Simulation summary

Within r²SCAN, Bi substituting for Zr in ZrS [P4/nmm] (1 in 16) is found to have a density of electronic states g(E) within roughly 0.4 eV on either side of the Fermi level of 0.550 states/eV per atom.

A Hf dopant on a Ti site in Ti2PdAl8 [P4/mmm, no. 123] (1 out of 8) was studied in PET-OMat-S (machine-learned potential), where its ΔE_sub equals -0.06 eV.

Within GGA-PBEsol, neutral antisite Ag on the Al sublattice (next to 4 Ag and 8 Al) in Ag3Al5 [P2/m, no. 10] (32-atom simulation cell) is found to have a density of electronic states g(E) within roughly 0.4 eV on either side of the Fermi level of 0.314 states/eV per atom.

A neutral Ga vacancy in CsGaSe2 [C2/c] (32-atom cell) was studied in r2SCAN+D3(BJ)-ATM, where its total magnetization of the cell equals 1 μ_B and its largest on-site spin moment equals 0.248 μ_B.

A Sb dopant on a Bi site in rhombohedral Ba2BiTaO6 (1 out of 4) was studied in r²SCAN, where its ΔE_sub equals -0.04 eV.

Within optPBE-vdW, neutral antisite W on the Ti sublattice in ordered TiW0.5Mo0.5S4 [Imm2, no. 44] (24 atoms per supercell, pure elements as reference) (remark: doubtful: it includes the strain energy of another functional's geometry) is found to have a formation energy E_f of 1.67 eV.

Cu4La3SbO4S2Se2 [I4mm, no. 107] was studied in vdW-DF-cx, where its conduction-band effective mass equals 0.65 mₑ.

Within PET-OMAD-S+D3(BJ) (machine-learned potential), a Ge dopant on a Si site in Bi2Si2O7 [C2/m, no. 12] (1 out of 6) is found to have a ΔE_sub of 3.49 eV.